{"compound": "HgNiC4N4S4", "space_group": "I-4", "method": "r2SCAN", "max. atomic spin moment ms [μ_B]": 1.616}
{"compound": "Cd3Ni4Si", "space_group": "P4/mmm, No. 123", "system": "at 9 GPa", "method": "PBEsol", "mean density of states in a window of roughly ±0.2 eV centred on EF [states/eV per atom]": 0.393}
{"compound": "In5CN4", "space_group": "I4/m, No. 87", "system": "+2.25% biaxial strain in the (110) plane", "method": "GAM", "mean density of states in a window of roughly ±0.2 eV centred on EF [states/eV per atom]": 0.521}
{"compound": "MgGa2GeO6", "space_group": "R3", "system": "on the lattice of MgGa2SnO6", "method": "rSCAN", "directional harmonic mean hole mass ⟨1/mh*⟩⁻¹ [m₀]": 1.972}
{"compound": "Cd4ZnSe3STe", "space_group": "C2, No. 5", "system": "C2 order with 50% unlike pairs", "method": "HSE06", "energy per atom referenced to the Imm2-ordered phase with 40% unlike pairs [meV per atom]": -0.184}
{"compound": "MnAu2Sn", "space_group": "Fm-3m", "method": "HSE06", "mean density of states in a window of roughly ±0.2 eV centred on EF [states/eV per atom]": 0.207, "spin polarization near the Fermi level [%]": -30.65, "max. atomic spin moment ms [μ_B]": 4.377}
{"compound": "RbNa2Au3BiP", "space_group": "R3m, No. 160", "method": "SCAN", "calculated energy gap [eV]": 0.61}
{"compound": "ZrPd3", "space_group": "Pm-3m", "system": "on the lattice of YPd3", "method": "r2SCAN", "remark": "doubtful: differences from other cells or methods may come from unequal k-meshes, smearings or other settings", "bulk modulus B [GPa]": 129}
{"compound": "Cs3Rb2AuSbAs", "space_group": "R3m, No. 160", "method": "mBJ", "directional harmonic mean hole mass ⟨1/mh*⟩⁻¹ [m₀]": 1.210}
{"compound": "Rb2GeBr3Cl2I", "space_group": "Cm, No. 8", "method": "PBEsol", "calculated energy gap [eV]": 0.40}
{"compound": "La3Cu3Sb4", "space_group": "I-43d", "system": "at 2 GPa", "method": "HSE06", "calculated energy gap [eV]": 0.51}
{"compound": "NiAs-type MgTe", "space_group": "P63/mmc, No. 194", "system": "+4.5% biaxial strain in the (0001) plane", "method": "TPSS", "electron effective mass [m₀]": 0.28}